r²SCAN run on Ti3Ta2NbRu6 [#99], W substitutional on Ta (site 2 of 2), 1-in-4 replacement finished: substitution energy = 1.4 eV
LDA run on BaMgIn2Ga2 [#164] (remark: doubtful: it includes the strain energy of another functional's geometry) finished: excess enthalpy over a mechanical mixture of P6/mmm BaMgGa4 and P6/mmm BaMgIn4 = 23.17 meV/atom
PBEsol run on Hg2SSe [#122], neutral Hg vacancy, 32-atom supercell, elemental reference states finished: formation enthalpy = 2.1 eV
r²SCAN run on BaMnCoP2, (100) film, about 8 Å thick, with Ti for the outermost Mn finished: magnetic moment = 0.4 μ_B/atom
r²SCAN run on HfMnAu4 [#123], Sc substitutional on Hf, 1-in-4 replacement finished: density of states within about 0.4 eV of the Fermi energy = 0.337 states/eV per atom, spin polarisation of the electronic states near the Fermi level = 15.33 %, cell spin magnetic moment = 16.62 μB, largest single-site spin moment (m_max) = 4.315 μB
SG4 run on copper zinc silicon sulfide (Cu2ZnSiS4) [#31], Ga substitutional on Cu, 1-in-8 replacement (remark: doubtful: it includes the strain energy of another functional's geometry) finished: substitution energy = 1.4 eV
HSE06 run on RhSnS [#2], Se substitutional on S, 1-in-12 replacement finished: calculated widest gap in the density of states around EF = 0.523 eV, calculated ε(lowest unoccupied) − ε(highest occupied) = 0.523 eV
PBEsol run on Co9PdB4P2 [#12], large pair separation finished: density of states within about 0.4 eV of the Fermi energy = 0.904 states/eV per atom, spin polarisation of the electronic states near the Fermi level = -17.67 %, cell spin magnetic moment = 5.311 μB, largest single-site spin moment (m_max) = 0.555 μB, pair interaction energy (negative = attractive) = -0.179 eV